Computed values

We ran r²SCAN on the Ta$_{3}$Au/N-terminated diamond(111) interface and found that its interfacial energy is 5.04 J/m^2.
We ran r²SCAN on the Zr/AlGaN$_{2}$(10$\bar{1}$0) interface and found that its interfacial energy is -1.92 J/m^2.
We ran r²SCAN on the TaSi$_{2}$/GaP(001) interface and found that its interfacial energy is 1.54 J/m^2.
When Sn on 3C-SiC(001) is calculated with r²SCAN, the interfacial energy is 1.60 J/m^2.
When the Sc$_{5}$Sn$_{3}$/Ge(111) interface is calculated with r²SCAN, the interfacial energy is -0.10 J/m^2.
When the ZrC/4H-SiC(000$\bar{1}$) interface is calculated with r²SCAN, the interfacial energy is 1.85 J/m^2.
When the La$_{5}$Si$_{3}$/Si(111) interface, with H segregation is calculated with r²SCAN, the interfacial energy is -0.16 J/m^2.
When the VPd$_{3}$/SiGe(001) interface is calculated with r²SCAN, the interfacial energy is -0.45 J/m^2.
When NiB on 4H-SiC(0001) is calculated with r²SCAN, the interfacial energy is 1.57 J/m^2.
We ran r²SCAN on RhIn on AlP(001) and found that its interfacial energy is 0.79 J/m^2.
We ran r²SCAN on the ScRh$_{3}$/ZnO(0001) interface and found that its interfacial energy is -1.24 J/m^2.
When the NiSi/BP(001) interface is calculated with r²SCAN, the interfacial energy is 1.29 J/m^2.
We ran r²SCAN on the Ti$_{3}$SiC$_{2}$/SiGe(110) interface and found that its interfacial energy is 0.85 J/m^2.
When the NiSb$_{2}$/3C-SiC(001) interface is calculated with r²SCAN, the interfacial energy is 1.70 J/m^2.
We ran r²SCAN on the TaGe$_{2}$/Ge(110) interface and found that its interfacial energy is 1.04 J/m^2.
When the ScIr$_{2}$/Si(110) interface is calculated with r²SCAN, the interfacial energy is -0.63 J/m^2.
We ran r²SCAN on IrSi on Si(001), with segregated Se and found that its interfacial energy is 1.15 J/m^2.
We ran r²SCAN on the ScPd/Si(110) interface and found that its interfacial energy is 0.35 J/m^2.
When the TaIr$_{3}$/AlGaN$_{2}$(000$\bar{1}$) interface is calculated with r²SCAN, the interfacial energy is 1.83 J/m^2.
We ran r²SCAN on the ScH$_{2}$/Ge(111) interface and found that its interfacial energy is 0.50 J/m^2.
When the ZrNi$_{3}$/ZnO(10$\bar{1}$0) interface is calculated with r²SCAN, the interfacial energy is -0.06 J/m^2.
When NbGa3 on BP(001) is calculated with r²SCAN, the interfacial energy is 1.53 J/m^2.
We ran r²SCAN on the VGe$_{2}$/6H-SiC(000$\bar{1}$) interface and found that its interfacial energy is 2.10 J/m^2.
We ran r²SCAN on the CoSi/Si(110) interface, with Ga segregation and found that its interfacial energy is 1.58 J/m^2.
When α-FeSi2 on Si(110), with segregated Pt is calculated with r²SCAN, the interfacial energy is 0.74 J/m^2.
When the TiSe/AlN(000$\bar{1}$) interface is calculated with r²SCAN, the interfacial energy is 1.63 J/m^2.
We ran r²SCAN on the MoNi$_{4}$/β-Ga$_{2}$O$_{3}$(100) interface and found that its interfacial energy is 2.39 J/m^2.
When the YGa$_{2}$/β-Ga$_{2}$O$_{3}$(001) interface is calculated with r²SCAN, the interfacial energy is -0.90 J/m^2.
We ran r²SCAN on RhSi on AlGaAs2(001) and found that its interfacial energy is 1.26 J/m^2.
When the Hf/O-terminated diamond(001) interface is calculated with r²SCAN, the interfacial energy is -6.00 J/m^2.
When Pd2B on AlN(000-1) is calculated with r²SCAN, the interfacial energy is 1.85 J/m^2.
We ran r²SCAN on the Y$_{5}$Ge$_{3}$/CdZnTe$_{2}$(110) interface and found that its interfacial energy is -0.70 J/m^2.